Computed values

When the reaction CH3CH2OH* + O* → CH3CH2O* + OH* on W(110) is calculated with harmonic transition-state theory on RPBE//rev-vdW-DF2, the base-10 logarithm of the per-site reverse rate constant in s⁻¹ at 300 °C and unit coverages is 10.0.
When the wet-chemical oxidation of the Ge-Ge bond in a GeH(GeH3)F-GeH3 cluster representing germanium by aqueous HO2⁻ (3 additional explicit water molecules, 1 M etchant, stepwise oxidation) is calculated with ωB97M-V/C-PCM//B3LYP-D4 (remark: this method missed its lab check; the change with temperature is unreliable; ωB97M-V's barriers for Ge and SiGe are far above those from measured etch rates), the log10 of the Eyring rate constant per bond (s⁻¹) at 80 °C and 1 M etchant is -0.3.
We ran r2SCAN+rVV10 on Ba-doped SrZrO3 perovskite (6 Ba replacing Sr per 8 f.u.) (single quasirandom supercell, fully relaxed at zero pressure, P21/m phase, pseudocubic lattice parameters a ≤ b ≤ c) (remark: this method missed its lab check; its symmetry isn't settled) and found that its frequency of the a-polarised soft phonon is 81 cm-1, its soft TO mode frequency for E ∥ b is 73 cm-1, its c-axis soft-mode frequency is 131 cm-1, its relative contribution of the soft mode to the lattice dielectric constant along a is 0.19, its soft-mode fraction of the ionic dielectric constant along b is 0.20 and its Δε_soft/ε_ion along c is 0.32.
When the gas-phase reaction AsH2(iBu) → AsH2 + iBu is calculated with PBE0-D3(BJ), the interatomic distance from arsenic to the carbon atom of the leaving ligand in the reactant is 1.980 Å, the total Mayer-Wiberg bond order to the leaving ligand is 0.98, the inverse compliance constant of the breaking bond is 229 N/m, the Bader charge of the leaving ligand in the reactant is -0.23 e and the vertical electronic dissociation energy (unrelaxed fragments) is 298 kJ mol⁻¹.
We ran DD-PBE0 on HSE06 geometries on a vacancy–magnesium defect pair (V_Ga–Mg_Ga) in hexagonal gallium nitride (charge -1, spin 3/2, about C1 symmetry, nucleus: N with 2 Ga at 1.89 Å and 1 Mg at 2.01 Å, with the most spin) and found that its ¹⁴N isotropic hyperfine coupling constant is 10.2 MHz, its ¹⁴N anisotropic hyperfine constant b (A∥ = a + 2b) is 12.3 MHz, its quadrupolar coupling constant CQ for nitrogen-14 is 4.71 MHz and its Voronoi spin population of the atom is 0.828 electrons.
When a vacancy–fluorine defect pair (V_Si–F_O) in disilicon dinitride oxide (Si2N2O) (Cmc21) (charge -1, spin 1, about C1 symmetry, nucleus: F with 1 Si at 1.58 Å, part of the defect, 3.01 Å from the atom with the most spin) is calculated with PBEsol on HSE06 geometries (remark: in a test radical the isotropic part was over 25% off the all-electron value), the ¹⁹F isotropic hfc constant is -7.74 MHz and the axial component b of the fluorine-19 hyperfine interaction (A∥ = a_iso + 2b) is 1.30 MHz.
We ran r2SCAN+rVV10 on polar orthorhombic (Pca21) Hf0.5Zr0.5O2 with Ti on 6.25% of the cation sites ((001) film at +3% biaxial strain, one quasi-random Hf15Zr15Ti2O64 cell) and found that its CN_eff(O) is 3.1 and its average bond distance of O to its bonded neighbors is 2.128 Å.
When a free pair of neutral neon and tellurium atoms (pair energy minus the sum of the isolated-atom energies, lowest state found) is calculated with scalar-relativistic CCSD(T) (remark: not checked against measurements), the interaction energy at a separation of 0.2 Å is 9395.5 eV, the interaction energy at a separation of 0.25 Å is 5787.0 eV, the interaction energy at a separation of 0.3 Å is 3829.5 eV, the interaction energy at a separation of 0.35 Å is 2672.2 eV, the interaction energy at a separation of 0.4 Å is 1911.0 eV and the interaction energy at a separation of 0.45 Å is 1381.2 eV.
We ran transition-state theory on optB88-vdW//r2SCAN+rVV10 on the reaction Zr(NMe2)4 → C8H23N4Zr* + H* (by C-H scission; Zr(NMe2)4 = tetrakis(dimethylamido)zirconium) at a full inhibitor layer of butanethiol (bound by BuSH → C4H9S* + ½ H2; 6.1 per nm²), less one molecule per cell, on clean Cu(111) surface (1.48 nm² supercell, gas pressure 10 Pa) (remark: not checked against measurements; a product has no bond to the surface, and might desorb; with estimated vibrations) and found that its common logarithm of the net per-site reaction rate in s⁻¹ at 150 °C, competition from other reactions ignored is -22.9, its common logarithm of the net per-site reaction rate in s⁻¹ at 250 °C, competition from other reactions ignored is -19.4 and its common logarithm of the net per-site reaction rate in s⁻¹ at 350 °C, competition from other reactions ignored is -16.9.
We ran r2SCAN+rVV10 on wurtzite AlN co-doped with Ca (4.17% of cation sites) and Hf (4.17% of cation sites) (fully relaxed, single Al44Ca2Hf2N48 SQS, single domain) and found that its clamped-ion e33 is -0.45 C m⁻², its ionic contribution to the piezoelectric coefficient e33 is 2.17 C m⁻² and its clamped-ion elastic stiffness C33 is 442 GPa.
We ran r²SCAN on N on O's site in amorphous In-Ga-Zn oxide (In:Ga:Zn = 5:1:3) (at an O site originally bonded to Zn at 2.10 Å, In at 2.10 Å, In at 2.12 Å, In at 2.33 Å) (remark: a learned potential made the glass; not checked against measurements, and a related check on crystals missed; a single hole may be bound too weakly; one site in one model) and found that its effective U parameter (correlation energy) is 0.31 eV.
When gaseous Pt(PF3)3 (name: tris(trifluorophosphine)platinum) is calculated with ωB97M-V without VV10//ωB97X-D3(BJ), the magnitude of the dipole moment is 0.01 D.
We ran ωB97X-D3(BJ) on gaseous BMe2(iPr) (name: isopropyldimethylborane) and found that its charge on the B atom from Hirshfeld population analysis (HPA) is 0.19 e, its Hirshfeld charge on each CH3 ligand is -0.07 e and its net Hirshfeld charge on the isopropyl fragment is -0.06 e.
When arsenic substituting for hafnium (As_Hf) in monoclinic hafnium oxide (P21/c) (charge state -1, free-carrier scattering neglected, defect concentration 1 × 10²⁰ cm⁻³, directionally averaged) is calculated with r2SCAN + T-matrix and Boltzmann transport (remark: this method missed its lab check on dopants that give free carriers; the host's anharmonic force constants fit less well than usual), the lattice thermal conductivity κL at room temperature in the mass-only approximation for defect scattering is 12.5 W m⁻¹ K⁻¹.
We ran ωB97M-V//ωB97X-D3(BJ) on the process ZrF4(g) + e⁻ → ZrF3(g) + F⁺(g) + 2e⁻ (remark: not checked against measurements) and found that its 0 K thermochemical threshold energy is 24.14 eV.
We ran RPBE ΔSCF on r2SCAN+rVV10 geometries on an N atom (bonded to 2 C and Mo, and to Ru of the surface; one of 2 alike) of intact adsorbed Mo(NMe2)4 on Ru(0001), with a quarter layer of O in hcp hollows (2×2) (coverage 0.99 per nm²) (remark: its lab check passed, but had no case like this; partly dissociated, with a bond stretched by over 18%) and found that its N 1s core-electron binding energy (CEBE) from EF on a scale anchored to one measured line is 397.87 eV.
When the gas-phase conversion of MoO2Cl2 to MoO2(SiCl3)Cl via silylation by Si2Cl6 with release of SiCl4 is calculated with ωB97X-D3(BJ), the Mo–Cl interatomic distance for the bond that reacts in the first reactant is 2.24 Å, the BO_Mayer(Mo–Cl) of the reacting bond in reactant 1 is 1.00, the Hirshfeld charge of Mo in the first reactant is 0.89 e, the length of the reacting Si–Si bond in the second reactant is 2.31 Å, the Mayer bond order of the reacting Si–Si bond in the second reactant is 0.90 and the Hirshfeld charge q(Si) at the reaction centre of the second reactant is 0.24 e.
When the reaction Cl* + H* → HCl(g) (recombinative desorption) at two neighbouring top atoms (Si-Cl and Ge-H) on H-covered Si(111) surface, apart from the reacting sites (surface cell area 1.15 nm²) is calculated with r2SCAN+rVV10 (remark: a state with two lone dangling bonds may have a lower, spin-polarized form), the zero-point vibrational contribution to the energy of reaction to the separated products is -0.07 eV.
We ran r2SCAN+rVV10 on tetragonal (P42/nmc) ZrO2 with Se on 1.56% of the anion sites (variable-cell relaxation to zero stress, Zr32O63Se supercell) (remark: not checked against measurements; the tetragonal cell is distorted, and is tetragonal only on average; the cell is held, and may deform if free) and found that its average ion-clamped dielectric constant ε∞ is 5.17.
When antipolar o-Hf0.5Zr0.5O2 (Pbca) with 6.25% Sc cation substitution compensated by 1.56% vacancies on the O sublattice (coherent with the (001) plane of the polar phase at -3% biaxial strain, in its own most stable orientation, one SQS supercell (Hf15Zr15Sc2O63)) is calculated with r2SCAN+rVV10 (remark: not checked against measurements), the pseudocubic short-axis length is 4.889 Å, the intermediate pseudo-cubic cell parameter is 5.084 Å and the longest pseudocubic lattice parameter is 5.282 Å.
We ran HSE06 on r2SCAN geometries on a Zn atom (neighbours O at 1.94, 2.15 and 2.26 Å; H at 1.62 Å; nearest metal Zn at 2.80 Å; 1.34 Å from the defect) at an O vacancy holding one H (charge 0; as H on metal; the missing O was bonded to 1 In and 2 Zn; nearest metals Zn at 1.3 Å, Zn at 2.1 Å, In at 2.1 Å, Ga at 3.1 Å and Zn at 3.7 Å) in low-density a-InGaZnO4 (ρ = 5.53 g/cm³) (remark: not checked against measurements; a learned potential made the glass; it may ionize in a larger cell; the isotropic part lacks core polarization; this form is never the stable one in HSE06) and found that its ⁶⁷Zn Fermi contact coupling constant is 76.7 MHz, its smallest-magnitude principal value of the ⁶⁷Zn hyperfine tensor is 68.6 MHz, its ⁶⁷Zn hyperfine principal value (intermediate in magnitude) is 72.5 MHz and its ⁶⁷Zn hyperfine principal value (largest in magnitude) is 88.9 MHz.
When antiparallel bilayer PtS2 with eclipsed interfacial anions (AbC CbA stacking) (site order: bottom to top, uppercase = anion) is calculated with r2SCAN+rVV10 (remark: not checked against measurements), the relative energy ΔE (reference: AbC AcB stacking) is 97.46 meV per unit cell and the d_int (distance between the layers' facing atomic planes) is 3.748 Å.
When an isolated pair of neutral Cu and Ba atoms (lowest electronic state found, spin-unrestricted) is calculated with scalar-relativistic r2SCAN, the spin-squared expectation value ⟨S²⟩ at 0.7 Å is 3.76, the spin-squared expectation value ⟨S²⟩ at 0.8 Å is 0.87, the spin-squared expectation value ⟨S²⟩ at 0.9 Å is 0.79, the spin-squared expectation value ⟨S²⟩ at 1 Å is 0.78, the spin-squared expectation value ⟨S²⟩ at 1.1 Å is 0.78 and the spin-squared expectation value ⟨S²⟩ at 1.2 Å is 0.77.
We ran LAK on r2SCAN geometries on a Ga atom (neighbours O at 1.91, 1.93, 2.03 and 2.04 Å; H at 1.75 Å; nearest metal In at 2.95 Å; 1.58 Å from the defect) at an O vacancy holding one H (charge 0; as H on metal; the missing O was bonded to 2 In and 1 Ga; nearest metals Ga at 1.6 Å, In at 1.8 Å, In at 3.2 Å, Ga at 3.2 Å and Zn at 3.5 Å) in amorphous In-Ga-Zn-O (In:Ga:Zn = 2:1:2) (remark: not checked against measurements; a learned potential made the glass; the isotropic part lacks core polarization; this form is never the stable one in HSE06) and found that its isotropic component of the ⁶⁹Ga hyperfine coupling tensor is -95.0 MHz, its smallest-magnitude principal component of the ⁶⁹Ga HFC tensor is -66.0 MHz, its intermediate-magnitude principal component of the gallium-69 hyperfine interaction is -108 MHz and its ⁶⁹Ga hyperfine tensor eigenvalue of greatest magnitude is -110 MHz.